DFT results

Within anisotropic Eliashberg theory in r²SCAN, hexagonal CsTa6S8 in P-6 is found to have a r2SCAN superconducting critical temperature from the anisotropic Eliashberg equations of 1.1 K.